Hf3BeB4C (space group P-6m2, no. 187); r2SCAN; shear modulus G: 239 GPa; Young's modulus of elasticity: 541 GPa
ordered Hg0.25Cd0.75Se (space group I-42m, no. 121), (001) surface; r2SCAN+rVV10; surface energy per unit area: 0.42 J/m2
Li2In3Sn3 (space group P-3m1, no. 164), (01-12) surface; r2SCAN; work function: 3.83 eV
In5Mo2S4 (space group R-3m, no. 166); r2SCAN; formation energy from the elements: -0.51 eV per atom